Task: estimate the DFT (r2SCAN) result for an O atom (bonded to 1 In and 2 Ga; 3.40 Å from the defect) at an O vacancy (charge +2; the missing O was bonded to 2 Ga and 1 Zn; nearest metals Ga at 2.5 Å, Ga at 2.9 Å, Zn at 3.0 Å, Ga at 3.6 Å and In at 3.8 Å) in low-density amorphous structure of InGaZnO₄ at 4.75 grams per cubic centimetre (remark: not checked against measurements; a learned potential made the glass; without the cell's charged background, about 0.2 eV higher per unit of positive charge; with the core hole its sign may differ).
Answer: initial-state oxygen 1s core-electron binding energy minus its mean value in the film without defects 0.53 eV and O 1s binding energy shift without final-state effects, relative to the same atom in the absence of the defect 0.64 eV